Simulation summary

Pca2₁ ZrO2 with 6.25% C on the cation sites, cell and ions relaxed to zero stress, single Zr30C2O64 SQS cell, single-domain state, 1 along the long axis, 3 along P measured from the fluorite phase
functional: PBEsol
remark: not checked against measurements
piezoelectric coefficient e33: -0.80 C/m²
piezoelectric coefficient e31: -1.20 C/m²
piezoelectric coefficient e32: -1.25 C/m²
piezoelectric coefficient e15: -0.19 C/m²
piezoelectric coefficient e24: 0.60 C/m²

model 2 of the amorphous SiO2/amorphous InGaZnO4 heterostructure, O atom (bonded to 2 Si at 1.59 to 1.62 Å with an angle of 133°; 4.9 Å from the defect's centre; 4.7 Å into the amorphous SiO2 from the interface) at an O vacancy (charge 0; 4.4 Å into the amorphous SiO2 from the interface) in a stack
functional: r²SCAN ΔSCF on HSE06 geometries
remark: atoms' shifts narrowly missed their lab check; one small model of the interface
defect-induced shift in the O 1s binding energy of the same atom: 0.03 eV

the gas-phase reaction Al(acac)I2 → Al(CH3)I2 + CH3C(O)CHCO, acac: acetylacetonate
functional: r²SCAN-D4//PBE0-D3(BJ)
remark: not checked against measurements
enthalpy of reaction at 298 K: 352.1 kJ mol⁻¹

monoclinic HfO2, pair made of a N interstitial and a N interstitial, charge +2, at a 3-fold site of O, C1 symmetry, local vibrational mode: the 2nd highest of 4
functional: r2SCAN
remark: its lab check passed, but had no case like this
Δω_harm (¹⁴N → ¹⁵N at both defect N sites): -27.8 1/cm
harmonic isotopic shift on replacing ¹⁶O with ¹⁸O at a site 1.31 Å from the defect's N: -19.1 1/cm

H + P system (two neutral atoms in free space), lowest-energy electronic state found
functional: scalar-relativistic r²SCAN
highest occupied molecular orbital energy at a separation of 0.6 Å: -6.92 eV
highest occupied molecular orbital energy at a separation of 0.7 Å: -6.77 eV
highest occupied molecular orbital energy at a separation of 0.8 Å: -6.70 eV
highest occupied molecular orbital energy at a separation of 0.9 Å: -6.65 eV
highest occupied molecular orbital energy at a separation of 1 Å: -6.62 eV
highest occupied molecular orbital energy at a separation of 1.1 Å: -6.60 eV

clean Cu(111) surface, surface Cu atom (bonded to 9 Cu, and to Cl of the adsorbate; 0.2 Å above the adsorbate-free surface's top heavy atom; one of 2 alike) beside intact adsorbed ZnCl2, θ = 1.14 nm⁻²
functional: r²SCAN ΔSCF on r²SCAN+rVV10 geometries
remark: its lab check passed, but had no case like this; at best metastable, as a reacted form is lower
Cu 2p3/2 core-electron binding energy (CEBE) from EF on a scale anchored to one measured line: 932.48 eV
Cu 2p3/2 chemical shift referenced to the substrate's own Cu 2p3/2 line: -0.33 eV
initial-state Cu 2p3/2 chemical shift referenced to the substrate signal: -0.38 eV
final-state term of ΔEB(Cu 2p3/2) relative to the substrate peak: 0.05 eV

Ti(NH)Br3* → Ti(NH)Br2* + Br* on N/Ti-terminated TiN(100)
functional: optB88-vdW//rev-vdW-DF2
remark: the same calculation in rev-vdW-DF2 missed its lab check
intrinsic activation energy of the surface step, from the adsorbed reactant: 0.63 eV

bare Ru(0001), bis(ethylcyclopentadienyl)ruthenium adsorbed on a full inhibitor layer of trimethylamine (bound by NMe3 → C3H8N* + ½ H2; 3.2 per nm²), less one molecule per cell,, 1.57 nm² cell
functional: transition-state theory on r²SCAN+rVV10
remark: not checked against measurements; with estimated vibrations
Arrhenius Ea for molecular desorption at 250 °C: 0.87 eV
log10 of the frequency factor for molecular desorption in s⁻¹ at 250 °C: 18.2
log10 of the first-order rate constant for molecular desorption in s⁻¹ at 150 °C: 7.9
log10 of the first-order rate constant for molecular desorption in s⁻¹ at 250 °C: 9.9
log10 of the first-order rate constant for molecular desorption in s⁻¹ at 350 °C: 11.2

amorphous SiCN:H dielectric whose H atomic fraction is 39% (represented by Si36N22C28H54), reaction Si-C + HF → Si-F + H-C of one molecule with one Si-C bond, at a representative 1.85 Å Si–C bond, attacked Si coordinated by 1 H, 1 N and 2 C, leaving C by 1 H and 3 Si at 106°, 110° and 116° to the bond
functional: r²SCAN+rVV10
remark: this method missed its lab check on reaction energies; the glass is a bond-switching model
product-state energy with the free molecule plus empty glass as the zero of energy (negative = more stable): 0.14 eV

amorphous SiCN:H dielectric whose H atomic fraction is 21% (represented by Si46N32C26H28), one H2O molecule, one cell's permeation bottleneck, inside a 9 Si/4 C/5 N ring, center 1.42 Å from the nearest original glass atom position, tightest contact 1.71 Å from H to H
functional: PBE0-D3(BJ) on r²SCAN+rVV10 geometries
remark: not checked against measurements; the glass is a bond-switching model; for the intact gas, which may also react with the glass
bottleneck energy of the easiest permeation path through the glass, relative to the permeant in vacuum: 1.20 eV
percolation barrier for diffusion through the glass, measured from the deepest site: 1.86 eV

BN (F-43m), Mn on B's site, in its lowest form at each charge
functional: DD-r²SCAN
remark: the spin is unsure; not checked against measurements
relaxation volume of the defect with charge 0: 10.3 Å³
lowest (most negative or least positive) strain derivative of the formation energy among defect orientations, (001) biaxial tension, q = 0: -511 meV/%
maximum dE_f/dε over defect orientations for biaxial tensile strain in the (001) plane, charge state 0: -368 meV/%
minimum ∂E_form/∂ε over orientations, uniaxial tension along [110] with lateral relaxation, charge state 0: -258 meV/%
dE_f/dε for uniaxial stress ∥ [110] (ε > 0 in tension, q = 0, max. over orientations): -186 meV/%

the gas-phase reaction AlH2(OiPr) → AlH2 + OiPr
functional: CCSD(T)//PBE0-D3(BJ)
remark: not checked against measurements
bond dissociation enthalpy at 298 K: 495.3 kJ mol⁻¹

amorphous SiO2 surface with Si-CH3 species at an areal density of 4.1 nm⁻², F atom (in C4F5; bonded to C; F-C 1.30 Å) of reacted hexafluorobutadiene (split into C5H3F5 (with CH3 from the slab, with no bond to the surface) and F (on Si)), θ = 0.69 nm⁻²
functional: r²SCAN ΔSCF on r²SCAN+rVV10 geometries
remark: its lab check passed, but had no case like this; one small patch, and a learned potential made the glass; other products may be lower
BE(F 1s) relative to E_vac of the surface prior to adsorption (single-line experimental calibration): 693.60 eV

H-passivated Si(111) (one H per top Si atom) in which 7.8 H/nm² have been swapped for Br, surface area of 1.15 nm² per cell
functional: r²SCAN+rVV10
remark: from a provisional projection
avg. ICOHP (Si–Si back bonds, intact), before modification, surface Si binding 1 added Br: -5.55 eV
post-modification mean ICOHP of surviving Si-Si back bonds at surface Si bonded to 1 added Br: -5.51 eV

Ag1 P1 Pd5 (#123)
functional: TASK
remark: not checked against measurements
ρλ along the a axis at constant λ: 13.5 ×10⁻¹⁶ Ω m²
c-axis ρ₀λ figure of merit in the constant-mean-free-path approximation: 12.8 ×10⁻¹⁶ Ω m²
directionally averaged resistivity–mean free path product, constant-λ approximation: 13.3 ×10⁻¹⁶ Ω m²

β-ZrF4(100), reaction Zr* + TMEDA(g) → Zr(TMEDA)* (TMEDA = tetramethylethylenediamine) at a top Zr atom (originally bonded to 6 F), 1.54 nm² cell
functional: rev-vdW-DF2//r²SCAN+rVV10
remark: not checked against measurements
reaction energy for uptake of the ligand: -1.67 eV

adsorbed I atom on Co(0001)
functional: r²SCAN+rVV10//rev-vdW-DF2
remark: the same calculation in rev-vdW-DF2 missed its lab check
E_ads (negative if bound): -3.42 eV
E_f (vs. HI(g), H2(g)): -2.33 eV

first intermediate in the aqueous cleavage of the Si-O bond of Si(OSiH3)(OH)2-OSiH3 (a cluster model of SiO2) by two HF, 3 further explicit waters, etchant at 1 mol/L, its parts already together, associative path; at this point: adduct
functional: B3LYP-D4/C-PCM
distance between the central Si and the leaving O: 1.768 angstrom
internuclear separation R(Si–F) of the new bond: 1.740 angstrom
∠(new bond, bond to LG): 179 deg

perovskite SrTiO3 with 1 La for Sr and 1 Li for Sr in 8 formula units, lowest arrangement found, stress-free, space group Amm2, pseudocubic axes a ≤ b ≤ c
functional: LDA
remark: the same calculation in r2SCAN+rVV10 missed its lab check; the cell is polar, so this may be a frozen ferroelectric's response; omits the quantum motion that keeps real SrTiO3 non-polar
a-axis soft-mode frequency: 124 1/cm
soft phonon frequency for polarization along b: 146 1/cm
frequency of the c-polarised soft phonon: 146 1/cm
soft-mode fraction of the ionic dielectric constant along a: 0.17
fractional soft-mode contribution to ε_ion along b: 0.14
Δε_soft/ε_ion along c: 0.14

bare monoclinic ZrO2(-111), Cl atom (in Cl3Hf; bonded to Hf) of the adsorbed product of the step HfCl4 → HfCl3* + Cl*, coverage 0.75 per nm²
functional: PBEsol ΔSCF on r²SCAN+rVV10 geometries
remark: not checked against measurements; the product may have lower forms
Cl 2p3/2 binding energy shift relative to Cl bonded to Hf in gas-phase HfCl4: -1.73 eV

O vacancy near the interface of SiO2 on the polar faces of GaN, 5.8 Å into amorphous SiO2 from interface 1 (Ga face, (0001), of GaN), site bonded to 2 Si, EF at the GaN VBM, relative to O2 molecules
functional: r2SCAN
remark: one site in one model; not checked against measurements
defect formation energy in charge state 0: 6.08 eV

gas-phase reaction Te(vinyl)2 → TeH(vinyl) + C2H2
functional: r²SCAN-D4//PBE0-D3(BJ)
remark: not checked against measurements
enthalpy of reaction at 298 K: 161.7 kJ mol⁻¹

free-standing TiO2(100) thin film (rutile, P42/mnm, 6 cation layers), (2×2) cell, 3 H2O(ads)/54 Å² on each side
functional: one-shot HSE06 on r²SCAN+rVV10 orbitals and geometries
remark: not checked against measurements; sensitive to the arrangement of H; the k-mesh can miss a band edge
ionisation energy I (mean of top and bottom faces): 7.38 eV

Al3 Nb1 (#139), randomly located aluminum vacancy defects (V_Al), D0_22 phase, defects on 4% of Al sites, or 3.1 per 100 total sites
functional: PBEsol
smallest nearest-neighbour separation between niobium atoms: 3.73 angstrom
minimum interatomic distance r_min for Nb-Al pairs: 2.63 angstrom
smallest nearest-neighbour separation between aluminum atoms: 2.64 angstrom

a-InGaZnO (In:Ga:Zn = 2:1:3), In atom (bonded to 6 O at 2.06 to 2.38 Å), pristine structure from quench run 2
functional: r2SCAN
remark: such values missed their lab check, which had only other elements; a learned potential made the glass; the sign means little, as η is near 1
indium-115 quadrupolar coupling C_Q: -291 MHz
EFG asymmetry parameter η: 0.97

amorphous SiO2 on β-Ga2O3(010), Ga atom (bonded to 4 O at 1.83 to 1.88 Å; 5.3 Å into the β-Ga2O3 from the interface) in a stack
functional: HSE06
remark: one small model of the interface
q_IAO(Ga) in the ground state: 1.15 e

H_O in a-GaZnO (Ga:Zn = 2:1), site-averaged, Fermi level at the conduction band minimum (n-type limit), ½O2 and ½H2 references
functional: r2SCAN
remark: a learned potential made the glass; not checked against measurements; some of its traps are shallow in r2SCAN, and may ionise in a larger cell
formation energy in charge state -1: 4.71 eV

gas-phase DI channel e⁻ + SnH2Cl2 → 2e⁻ + SnHCl2⁺ + H
functional: r²SCAN-D4//ωB97X-D3(BJ)
remark: not checked against measurements
thermodynamic threshold (T = 0 K): 11.21 eV

Ge, Au interstitial, [defect] = 1×10²⁰ cm⁻³, q = +1, ignoring scattering from mobile carriers
functional: PBEsol (partly with r²SCAN force constants) + T-matrix and Boltzmann transport
remark: the same calculation in r2SCAN missed its lab check on dopants that give free carriers; the host's gap nearly or wholly closes in this functional; rough, as an atom is too loosely held to be harmonic; sensitive to a small gap between the defect's levels
mean defect scattering rate of 0.5 THz phonons: 0.28 ns⁻¹
mean defect scattering rate of 1 THz phonons: 13 ns⁻¹
mean defect scattering rate of 1.5 THz phonons: 150 ns⁻¹
mean defect scattering rate of 2 THz phonons: 88 ns⁻¹
mean defect scattering rate of 3 THz phonons: 66 ns⁻¹
mean defect scattering rate of 4 THz phonons: 160 ns⁻¹

2H-WS2, W-site Ru
functional: r²SCAN+rVV10
remark: the spin is unsure; a lower state may be missing
no. of unpaired e⁻ (charge -1): 1
local magnetic moment on the Ru atom in charge state -1, within its PAW sphere: 0.28 μ_B

wurtzite Al0.67Sc0.33N with La on 8.33% of the cation sites, (0001) film at -1% biaxial strain, one quasi-random Al28Sc16La4N48 cell, single domain
functional: LDA
remark: the same calculation in r2SCAN+rVV10 missed its lab check
effective thin-film piezoelectric coefficient d33,f (substrate-clamped, along the surface normal): 11.14 pm/V

MgO(s) (Fm-3m), etch reaction MgO(s) + 2 HCl(g) + PMe3(g) → MgCl2(PMe3)(g) + H2O(g)
functional: RPBE//r²SCAN+rVV10
remark: only r2SCAN+rVV10 has a lab check's verdict
overall reaction energy, normalized per atom removed: -0.30 eV